Within r²SCAN + SOC, Ba2CaSb2 (P21/c) is found to have a r2SCAN-calculated gap including spin-orbit effects of 1.59 eV.